Simulation summary

compound & system & method & remark & result \\
\hline
nitrogen substituting for oxygen near the interface of amorphous HfO₂ on amorphous In₃GaZn₂O₈ & a-In₃GaZn₂O₈ side of interface 1, d = 2.6 Å & HISS & one site in one model; a metastable level in HSE06; the glass itself may hold the carrier; includes a wider rearrangement of the stack; the same calculation in HSE06 missed its lab check & defect level (+1/0) above E_V of a-In₃GaZn₂O₈ 2.38 eV \\
nitrogen substituting for oxygen near the interface of amorphous Al₂O₃ on amorphous In₃GaZn₂O₈ & 0.2 Å deep in the a-Al₂O₃ layer measured from interface 1, bonded to 3 Al & TASK & one site in one model; not converged with the cell's size; the same calculation in HSE06 missed its lab check & defect level (+2/+1) above E_V of a-In₃GaZn₂O₈ 0.43 eV \\